formula  case  theory  remark  result
amorphous InGaZnO4 of low density (5.53 g/cm³)  O atom (neighbours Ga at 1.86 Å (which has 4 O), Zn at 2.01 Å (3 O), Zn at 2.04 Å (4 O), In at 2.56 Å (6 O); 2.45 Å from the defect) at an O vacancy (charge +2; the missing O was bonded to 2 Ga and 2 Zn; nearest metals Zn at 2.1 Å, Ga at 2.3 Å, Ga at 2.4 Å, Zn at 2.4 Å and Ga at 2.9 Å)  r2SCAN ΔSCF  not checked against measurements; a learned potential made the glass; without the cell's charged background, about 0.2 eV higher per unit of positive charge  oxygen 1s core-level binding energy minus its mean value in the film without defects 0.03 eV
CH$_{3}$-functionalized a-SiO$_{2}$ with 4.1 Si-CH$_{3}$ sites per nm²  O atom (bonded to C and Al, and to Si of the surface) of intact adsorbed AlMe2(OiPr), adsorbate coverage of 0.69 per nm²  HSE06 ΔSCF on r2SCAN+rVV10 geometries  not checked against measurements; one small patch, and a learned potential made the glass  ΔBE(O 1s) vs. O bonded to C and Al in AlMe2(OiPr)(g) 1.18 eV
orthorhombic Hf0.5Zr0.5O2(100) on amorphous SiO2  O atom (bonded to 2 Hf at 2.09 to 2.10 Å and 1 Zr at 2.21 Å; 0.3 Å from the defect's centre; 5.5 Å into the orthorhombic Hf0.5Zr0.5O2 from the interface) at an O vacancy (charge +2; 5.7 Å into the orthorhombic Hf0.5Zr0.5O2 from the interface) in a stack  PBEsol ΔSCF on HSE06 geometries  atoms' shifts narrowly missed their lab check; one small model of the interface; the alloy is an ordered stand-in; atoms move off their sites; the defect has rebonded away from its first site  core-level O 1s binding-energy shift (relative to the mean line inside the orthorhombic Hf0.5Zr0.5O2 without the defect) 0.40 eV; initial-state part of the O 1s shift (relative to the mean line inside the orthorhombic Hf0.5Zr0.5O2 without the defect) 0.47 eV; final-state relaxation contribution to the O 1s binding energy shift relative to the average for atoms inside pristine orthorhombic Hf$_{0.5}$Zr$_{0.5}$O$_{2}$ -0.07 eV
monoclinic HfO$_{2}$(001)/amorphous SiO$_{2}$ stack  O atom (bonded to 4 Hf at 2.10 to 2.45 Å; 2.4 Å from the defect's centre; 2.5 Å into the monoclinic HfO2 from the interface) at an O vacancy (charge +1; spin moment 1 μB; 1.5 Å into the monoclinic HfO2 from the interface) in a stack  PBEsol ΔSCF on HSE06 geometries  atoms' shifts narrowly missed their lab check; one small model of the interface; the mean of any spin-split line  ΔE$_{B}$(O 1s) relative to the same atom in the defect-free system 0.46 eV
SiO$_{2}$/Si(111) stack  O atom (bonded to 2 Si at 1.63 to 1.67 Å with an angle of 138°; 3.7 Å from the defect's centre; 0.8 Å into the amorphous SiO2 from the interface) at a Si dangling bond (backed by three Si, a centre of the Pb family) (charge -1; 0.4 Å into the Si from the interface) in a stack  HSE06 ΔSCF  atoms' shifts narrowly missed their lab check; one small model of the interface  ΔE$_{B}$(O 1s) relative to the same atom in the defect-free system -0.48 eV
uncovered (111) face of rhodium  O atom (bonded to 2 O, and to Rh of the surface) of intact adsorbed O3, adsorbate coverage of 1.01 per nm²  PBEsol ΔSCF on r2SCAN+rVV10 geometries  not checked against measurements; at best metastable, as a reacted form is lower  core-level O 1s binding-energy shift (relative to O bonded to 2 O in gaseous O3, after adding the adsorbate-free surface's work function) -8.80 eV